According to r2SCAN, the (11-20) surface of InAsF6 (R-3) (3.8 Å film) has a mean NN distance of 1.868 Å, a slab thickness between the outermost nuclei of 2.443 Å and a min. internuclear distance of 1.737 Å.

According to r2SCAN+D3(BJ), a sheet of Mo3W2Se10 (#8) (layer count 1) has a hole effective mass (harmonic mean over directions) of 0.525 mₑ.

According to r2SCAN+D3(BJ), PtTe2 (#12) has a density of states within about 0.4 eV of the Fermi energy of 0.288 states/eV per atom.

According to SevenNet-l3i5 (machine-learned potential), the (010) surface of RbGaP (C2/m) (4.0 Å film) has a surface energy γ of 0.2 J m-2.